DFT results

Compound  System  Theory  Remark  Result
clean (0001) surface of ruthenium  reaction RuO4 → RuO3* + O* at a full inhibitor layer of CF3COOH (bound by CF3COOH → C2O2F3* + ½ H2; 6.3 per nm²), less one molecule per cell,, A = 1.57 nm², P = 10 Pa  transition-state theory on r2SCAN+rVV10  not checked against measurements; from a constrained structure, not a true saddle; the inhibitors move aside, over an unknown barrier; the rate leaves out the wait in a deeper state, so may be far too fast; the top may be a constrained point on the way into the layer; with estimated vibrations  log10 of the site-normalised net rate (s⁻¹) at 150 °C, parallel reactions not considered -5.0; log10 of the site-normalised net rate (s⁻¹) at 250 °C, parallel reactions not considered -4.0; log10 of the site-normalised net rate (s⁻¹) at 350 °C, parallel reactions not considered -3.2
amorphous SiO2 with 4.1 OH per nm²  reaction O-H* + SiH2I2 → O-SiHI2* + H2, 1.45 nm² cell, gas at 10 Pa  transition-state theory on ωB97M-V//r2SCAN+rVV10  r2SCAN+rVV10 missed its lab check on sticking probabilities; one patch of a glass that a learned potential made; the slab has a lower form; with estimated vibrations  log10 of the site-normalised net rate (s⁻¹) at 150 °C, parallel reactions not considered -11.0; log10 of the site-normalised net rate (s⁻¹) at 250 °C, parallel reactions not considered -9.1; log10 of the site-normalised net rate (s⁻¹) at 350 °C, parallel reactions not considered -7.8; log10 of the site-normalised net rate (s⁻¹) at 450 °C, parallel reactions not considered -6.9
amorphous Al2O3 with 7.2 OH per nm²  reaction [C3H4F3S]* + MoCl5 → Cl* + [C3H4F3S]MoCl4 at a full inhibitor layer of CF3C2H4SH (bound by CF3C2H4SH + OH* → C3H4SF3* + H2O; 2.7 per nm²), 1.11 nm² cell, gas at 10 Pa  transition-state theory on r2SCAN+rVV10  not checked against measurements; no saddle was found; one patch of a glass that a learned potential made; the products lie above the transition state; the slab has a lower form; with estimated vibrations  log10 of the site-normalised net rate (s⁻¹) at 250 °C, parallel reactions not considered 4.1; log10 of the site-normalised net rate (s⁻¹) at 400 °C, parallel reactions not considered 4.1; log10 of the site-normalised net rate (s⁻¹) at 550 °C, parallel reactions not considered 4.0
bare (100) face of TiN  reaction thiophene → C4H4S* (with its ring open), A = 1.16 nm², P = 10 Pa  transition-state theory on rev-vdW-DF2//r2SCAN+rVV10  this method missed its lab check on sticking probabilities; the product can fall back, so it assumes a further step that takes 1 s  log10 of the site-normalised net rate (s⁻¹) at 150 °C, parallel reactions not considered -7.4; log10 of the site-normalised net rate (s⁻¹) at 250 °C, parallel reactions not considered -8.5; log10 of the site-normalised net rate (s⁻¹) at 350 °C, parallel reactions not considered -9.2; log10 of the site-normalised net rate (s⁻¹) at 450 °C, parallel reactions not considered -9.7
amorphous Si<sub>3</sub>N<sub>4</sub>, surface groups: 4.3 NH<sub>2</sub>/nm² + 4.3 NH/nm²  reaction N-[C3H7Cl2Si]* + HfCp(NMe2)3 → N-Hf(C5H5)(NMe2)2* + [C3H7Cl2Si]NMe2 (HfCp(NMe2)3 = (cyclopentadienyl)tris(dimethylamido)hafnium) at a full inhibitor layer of trichloro(propyl)silane (bound by Si(nPr)Cl3 + H* → SiC3H7Cl2* + HCl; 2.6 per nm²), less one molecule per cell,, A = 1.16 nm², P = 10 Pa  transition-state theory on r2SCAN+rVV10  not checked against measurements; from a constrained structure, not a true saddle; its edge-sharing tetrahedra may be unusually reactive; one patch of a glass that a learned potential made; the final products' energy is unknown; the slab has a lower form; with estimated vibrations  log10 of the site-normalised net rate (s⁻¹) at 150 °C, parallel reactions not considered -44.8; log10 of the site-normalised net rate (s⁻¹) at 250 °C, parallel reactions not considered -37.6; log10 of the site-normalised net rate (s⁻¹) at 350 °C, parallel reactions not considered -32.6
bare W(110)  reaction [C2H5S]* + HfCp(NMe2)3 → NMe2* + [C2H5S]Hf(C5H5)(NMe2)2 (HfCp(NMe2)3 = (cyclopentadienyl)tris(dimethylamido)hafnium) at a full inhibitor layer of diethyl sulfide (bound by Et2S → C2H5S* + C2H5*; 2.7 per nm²), 1.48 nm² cell, gas at 10 Pa  transition-state theory on rev-vdW-DF2//r2SCAN+rVV10  not checked against measurements; from a constrained structure, not a true saddle; the final products' energy is unknown; with estimated vibrations  log10 of the site-normalised net rate (s⁻¹) at 150 °C, parallel reactions not considered -32.0; log10 of the site-normalised net rate (s⁻¹) at 250 °C, parallel reactions not considered -27.2; log10 of the site-normalised net rate (s⁻¹) at 350 °C, parallel reactions not considered -24.0
a-HfO<sub>2</sub> (6.7 OH/nm²)  reaction O-[C3H9Si]* + Hf(OtBu)4 → O-Hf(OtBu)3* + [C3H9Si]OtBu (Hf(OtBu)4 = tetrakis(tert-butoxo)hafnium) at a full inhibitor layer of (dimethylamino)trimethylsilane (bound by SiMe3(NMe2) + H* → SiC3H9* + C2H7N; 2.5 per nm²), less one molecule per cell,, A = 1.19 nm², P = 10 Pa  transition-state theory on ωB97M-V//r2SCAN+rVV10  not checked against measurements; an unconfirmed saddle; crowded by its periodic images; one patch of a glass that a learned potential made; the separated products may be too high; with estimated vibrations  log10 of the site-normalised net rate (s⁻¹) at 150 °C, parallel reactions not considered -13.7; log10 of the site-normalised net rate (s⁻¹) at 250 °C, parallel reactions not considered -12.6; log10 of the site-normalised net rate (s⁻¹) at 350 °C, parallel reactions not considered -11.9